compound; symmetry; case; method; remark; formation energy [eV]
TlRbS5; No. 8; neutral missing Tl atom, 28-atom cell, chemical potentials of the pure elements; LDA; doubtful: it includes the strain energy of another functional's geometry; 1.24